Simulation summary

| compound | space group | method | remark | mixing energy relative to V5Ge and Nb5Ge in the Cmmm structure [meV per atom] |
|---|---|---|---|---|
| Nb4VGe | #38 | HSE06 | doubtful: the cell and its end members may not have kept one structure | 27.82 |